{"formula": "V₄Os₂BeGa", "sg": "Pm", "xc": "r²SCAN", "volume [Å³ per atom]": 13}
{"formula": "Li7CuO3(O2)4", "sg": "Cm", "xc": "PBE", "volume [Å³ per atom]": 10}
{"formula": "MgCu2Au5", "sg": "P4/mmm", "xc": "r²SCAN", "volume [Å³ per atom]": 16}
{"formula": "PuNi₄Cd", "sg": "F4̄3m", "xc": "r²SCAN", "volume [Å³ per atom]": 14}
{"formula": "AgCuCl2", "sg": "R3m", "xc": "r²SCAN+rVV10", "volume [Å³ per atom]": 21}
{"formula": "Na₃Fe₄O₈", "sg": "P4̄", "xc": "r²SCAN+U", "volume [Å³ per atom]": 14}
{"formula": "LiZnMn₂Se₄", "sg": "I4̄", "xc": "PBE", "volume [Å³ per atom]": 24}
{"formula": "Ti₅PdSb₂", "sg": "P4̄m2", "xc": "r²SCAN", "volume [Å³ per atom]": 17}
{"formula": "NiPoF₆", "sg": "I4/m", "xc": "r²SCAN+U", "volume [Å³ per atom]": 17}
{"formula": "ScCoSi₂", "sg": "Cmcm", "xc": "r²SCAN", "volume [Å³ per atom]": 14}
{"formula": "Cu₂HgSnTe₄", "sg": "I4̄2m", "xc": "r²SCAN+rVV10", "volume [Å³ per atom]": 30}
{"formula": "BaSr2WO6", "sg": "I-4", "xc": "r²SCAN", "volume [Å³ per atom]": 15}
{"formula": "Ca₅Pd₂Pb", "sg": "I4/mcm", "case": "no spin", "xc": "r²SCAN", "volume [Å³ per atom]": 28}
{"formula": "Ca₄Be₅B₂N₈", "sg": "P1", "case": "no spin", "xc": "PBE", "volume [Å³ per atom]": 11}
{"formula": "Cs2HgPdI6", "sg": "I4/mmm", "xc": "HSEsol", "volume [Å³ per atom]": 41}
{"formula": "TaW₄B₃", "sg": "I4/mcm", "case": "no spin", "xc": "r²SCAN", "volume [Å³ per atom]": 12}
{"formula": "bismuth oxysulphide", "sg": "Pnnm", "xc": "optB86b-vdW", "volume [Å³ per atom]": 18}
{"formula": "EuCoO3", "sg": "Pnma", "xc": "r²SCAN", "volume [Å³ per atom]": 11}
{"formula": "Rb₃GeTe₃", "sg": "C2/m", "xc": "PBE", "volume [Å³ per atom]": 44}
{"formula": "lutetium oxyselenide", "sg": "P6₃/mmc", "xc": "r²SCAN", "volume [Å³ per atom]": 16}
{"formula": "GdYI₆", "sg": "R3̄", "xc": "r²SCAN+rVV10", "volume [Å³ per atom]": 41}
{"formula": "NaMn₂ScO₆", "sg": "P2₁/m", "xc": "r²SCAN", "volume [Å³ per atom]": 9}
{"formula": "SrLaNi₂O₆", "sg": "R32", "xc": "r²SCAN", "volume [Å³ per atom]": 11}
{"formula": "Ba2IrTaS6", "sg": "P-3m1", "xc": "r²SCAN+rVV10", "volume [Å³ per atom]": 23}